amorphous-phase InGaZnO4, O atom (neighbours Ga at 1.85 Å (which has 4 O), Zn at 1.96 Å (4 O), Zn at 2.03 Å (4 O), In at 2.35 Å (6 O)), sample 3, generated by quenching, no defect introduced, smeared by 1 eV, energy axis anchored to the peak position measured for ZnO by r²SCAN with a full core hole (remark: such values missed their lab check; a learned potential made the glass) => E_onset (O K-edge, σ = 0.25 Mb) 532.38 eV, O K-edge XAS centroid (528–548 eV) 538.39 eV, energy position of peak 1 of 3 in the O K-edge X-ray absorption near-edge structure 534.5 eV, O K-edge NEXAFS peak energy (2nd peak out of 3) 537.1 eV, E_peak (O K-edge absorption, peak 3 of 3) 546.4 eV
the gas-phase dissociation PtOCl⁺ → PtCl + O⁺ by ωB97M-V//ωB97X-D3(BJ) (remark: not checked against measurements) => energy of dissociation at 0 K 6.86 eV
a Ga dangling bond (backed by two As and one O) with added H near the interface of Al2O3 on cation-terminated In0.5Ga0.5As(001), 0.3 Å into the In0.5Ga0.5As from interface 2, the lower cation-terminated (001) face of In0.5Ga0.5As against Al2O3 by r2SCAN meta-GGA (remark: one site in one model; a lower structure may be missing; not checked against measurements) => binding energy (positive if bound) relative to interstitial H 7.3 Å into the In0.5Ga0.5As (Fermi level at the VBM of In0.5Ga0.5As) 0.66 eV, binding energy (positive if bound) relative to interstitial H 7.3 Å into the In0.5Ga0.5As (Fermi level at mid-gap of In0.5Ga0.5As) 0.85 eV, binding energy (positive if bound) relative to interstitial H 7.3 Å into the In0.5Ga0.5As (Fermi level at the CBM of In0.5Ga0.5As) 1.04 eV
polar orthorhombic Hf0.25Zr0.75O2 (space group 29) with a cation-site Ce fraction of 6.25%, zero pressure, single Zr23Hf7Ce2O64 SQS realization, uniform (no nucleation or domain walls) switching via Pbcm with through-plane O displacement past the cations by HSE06 on r²SCAN+rVV10 geometries (remark: not checked against measurements) => ferroelectric switching barrier 169.7 meV per formula unit
cobalt at the symmetric [-111] tilt boundary Σ7 (321) of fcc rhodium, Rh-site substitution, solute areal density 3.7 nm⁻² by DFT (PBEsol) => Co solute magnetic moment 1.44 μB
amorphous Si3N4 surface with 4.3 NH2 nm⁻² and 4.3 NH nm⁻², bis(ethylbenzene)molybdenum adsorbed, slab cell with a surface area of 1.16 nm² by transition-state theory on optB88-vdW//r²SCAN+rVV10 (remark: not checked against measurements; a structure isn't fully relaxed; crowded by its periodic images; one patch of a glass that a learned potential made; the slab has a lower form) => Arrhenius activation energy Ea,des for desorption of the intact molecule, T = 250 °C 1.13 eV, 150 °C rate constant for desorption as the intact molecule, as log10(k/s⁻¹) 4.5, 250 °C rate constant for desorption as the intact molecule, as log10(k/s⁻¹) 7.1, 350 °C rate constant for desorption as the intact molecule, as log10(k/s⁻¹) 8.8, 450 °C rate constant for desorption as the intact molecule, as log10(k/s⁻¹) 10.0
1:1 complex formation in water (ReO2(O2)(OH)(H2O) + H2O2 ⇄ ReO3(HO2)(H2O2)(H2O)), ligand, in any protonation state: peroxide by PBE0-D3(BJ)/SMD//B3LYP-D4 with 12 explicit outer waters (remark: not checked against measurements, and ωB97M-V/SMD's mean absolute error on binding constants is 1.8 log units; a species may have a lower form; a species often fell apart among outer waters) => log10 equilibrium constant (25 °C) 1.6
amorphous InZnO_x (In/Zn = 1/3), O atom (bonded to 1 In and 2 Zn; to 1 In and 3 Zn without the defect; 3.06 Å from the defect) at an O vacancy holding one H (charge +1; as H on metal; the missing O was bonded to 3 In and 1 Zn; nearest metals Zn at 2.0 Å, In at 2.1 Å, In at 2.2 Å, In at 2.7 Å and Zn at 2.8 Å) by HSE06 on r²SCAN geometries (remark: such values missed their lab check; a learned potential made the glass) => ¹⁷O quadrupolar coupling constant C_Q 4.80 MHz
adsorbed AlHI2 on Al-terminated RuAl(100) by RPBE//rev-vdW-DF2 (remark: the same calculation in rev-vdW-DF2 missed its lab check on binding energies) => Gibbs adsorption energy within the harmonic approximation at 200 °C and 10 Pa -0.58 eV, Gibbs adsorption energy within the harmonic approximation at 300 °C and 10 Pa -0.30 eV, Gibbs adsorption energy within the harmonic approximation at 400 °C and 10 Pa -0.03 eV
bond scission in a free Pt(C2H4)(CO)3 molecule to form Pt(CO)3 and C2H4 by r²SCAN-D4//ωB97X-D3(BJ) (remark: not checked against measurements) => bond dissociation energy at 0 K 0.43 eV
NiSi2 in Fm-3m, unsupported nanowire of diameter 0.43 nm with its axis along [100], made, 6-atom Ni2Si4 repeat unit by PBEsol on rescaled r²SCAN geometries (remark: this method missed its lab check on elements' work functions; partly reconstructed from the ideal cut; counted from a Fermi level inside its gap) => Φ 4.34 eV
Mo in Im-3m, randomly placed interstitial C atoms, 3.0 per 100 lattice sites by r²SCAN on PBEsol geometries => approximate percentage of the projected density of states at EF on Mo atoms 100 %, approximate percentage of the projected density of states at EF on C atoms 0.0 %
wurtzite-structure ZnO with 50% of its cation sites occupied by Mg, (0001) epitaxial film, biaxial strain of -1%, alloy modelled by one Zn24Mg24O48 SQS, spatially uniform P reversal passing through hexagonal BN-like layers by DFT (PBEsol) (remark: not checked against measurements) => ferroelectric switching barrier 228.5 meV per formula unit, ΔE(reversed − initial), same dopant site occupancy -0.1 meV per formula unit
vitreous Ga2O3, one H2 molecule, bottleneck geometry for a single cell: centre to nearest atom of the empty glass 1.56 Å, ring composition 4 Ga and 4 O, shortest guest–glass separation H···O 1.94 Å by transition-state theory on r²SCAN+rVV10 (remark: not checked against measurements; a learned potential made the glass; for the intact gas, which may also react with the glass; uncertain by an order of magnitude or more; a real film may be far more permeable) => log₁₀[P/(mol m⁻¹ s⁻¹ Pa⁻¹)] (that cell, dilute gas, 25 °C) -46.7, log₁₀[P/(mol m⁻¹ s⁻¹ Pa⁻¹)] (that cell, dilute gas, 200 °C) -34.4, log₁₀[P/(mol m⁻¹ s⁻¹ Pa⁻¹)] (that cell, dilute gas, 400 °C) -28.2
Ni_4 on the (101) surface of α-cristobalite SiO2 bearing 4.9 F atoms per nm², lowest-energy structure found, unreacted with the surface by rev-vdW-DF2 (remark: the same calculation in r2SCAN+rVV10 missed its lab check; rests on an intact structure that is metastable against reacting with the surface) => E_2 + E_2 − EN (adsorbed clusters, N the total number of atoms) 3.55 eV
Hf in P63/mmc, interstitial B at the I2 stacking fault on (0001) by r2SCAN meta-GGA => distance between boron and its closest atom at the energetically most favorable site in the fault 2.335 angstrom, shortest interatomic distance to B at a site far from the fault 2.3 angstrom, relaxation volume Ω_rel in the bulk-like region distant from the fault 10.5 Å3
the 180° domain wall on (31-40) in wurtzite ZnO, an IDB* with a kink every 3½ cells, whose step moves those kinks, at +3% biaxial strain across the polar axis by HSE06 on r²SCAN+rVV10 geometries (remark: not checked against measurements) => domain wall energy per unit area 133.1 mJ/m², domain-wall sideways-motion barrier per unit area (entire wall advancing one step) 41.9 mJ/m²
gas-phase reaction Ru(C2H5)Cp(CO)2 + Si(NH2)4 → Ru(NHSi(NH2)3)(C2H5)(CO)2 + CpH, second reactant: a molecular model of an amino group; surface modeled: silicon nitride by PBE0-D3(BJ)//ωB97X-D3(BJ) (remark: not checked against measurements; the saddle lies below the separated products; another of the model's groups binds in the highest saddle, which may lie too low) => enthalpy barrier at 298 K with respect to the free reactants on the singlet potential energy surface 79.2 kJ/mol
metathesis reaction TiBr4(g) + SiH3N(CH3)2(g) → Ti(N(CH3)2)Br3(g) + SiH3Br(g) by PBE0-D3(BJ)//ωB97X-D3(BJ) (remark: not checked against measurements) => ΔH of reaction at 298 K -12.1 kJ/mol
Ge-site-doped SiGe (F-43m) with 3.7×10²⁰ Al atoms per cm³ (1.56% of that sublattice), ordered alloy, periodic dopants in charge state q = 0, undoped lattice parameters from r2SCAN, w/o SOC by r2SCAN meta-GGA (remark: the same calculation in HSE06 missed its lab check) => computed bandgap shift of the undoped host with the same number of holes and a uniform compensating background 0.008 eV, hole optical mass in the jellium-doped pure host at equal carrier density 0.299 m0, unscreened plasma frequency ħω_p (undoped host, same hole density, compensating jellium) 1.30 eV
gaseous RuHF2⁺, triplet, cation of: difluorohydridoruthenium by r²SCAN-D4//ωB97X-D3(BJ) (remark: the singlet is spin-contaminated, so the true gap is probably about twice this) => singlet–triplet electronic energy gap (ES − ET) 0.35 eV
Σ59 (7-13)[11-2] symmetric tilt grain boundary in diamond-cubic Ge by HSE06 hybrid DFT (remark: not checked against measurements) => GB energy 0.634 J/m2
oxygen incorporated interstitially at a Σ = 5 symmetric tilt boundary ((210) boundary plane, [001] rotation axis) in NiAl with the CsCl structure, boundary loaded with 5.45 solute atoms per nm² by r2SCAN meta-GGA (remark: the solute changed the boundary's structure) => minimum O–Al separation 1.83 angstrom, minimum O–Ni separation 1.99 angstrom, net atomic charge of the O solute from Bader analysis -1.74 e, solute-induced expansion normal to the boundary (relative to the clean boundary) 0.41 angstrom
zinc-blende GeSi in F-43m, Pt on Ge's site by DD-RSH-CAM (remark: unreliable, as a larger cell changes the relaxation energy greatly) => average vibrational quantum for hole capture by a center of charge -1 34 meV